Calculated properties

Q: What does DFT-r2SCAN give for antiperovskite Cr₃GaN (Pm3̄m)?
A: The density of states within about 0.4 eV of the Fermi level is 0.915 states/eV per atom.

Task: estimate the r²SCAN+D3(BJ) result for TiMo₄S₈Se₂ (Cm).
Answer: density of states within about 0.4 eV of the Fermi level 0.277 states/eV per atom

Task: estimate the DFT-PBEsol result for a neutral Zr antisite on the Fe site in Zr₂Fe₃Ge (P6₃/mmc) (36-atom cell).
Answer: density of states within about 0.4 eV of the Fermi level 0.730 states/eV per atom, spin polarisation near the Fermi level -8.56 %, net spin moment of the cell 20.65 μB and largest spin moment on one atom 1.641 μB

Q: What does DFT-PBEsol give for Ru₅CoAl₆ (Cmmm)?
A: The density of states within about 0.4 eV of the Fermi level is 0.740 states/eV per atom.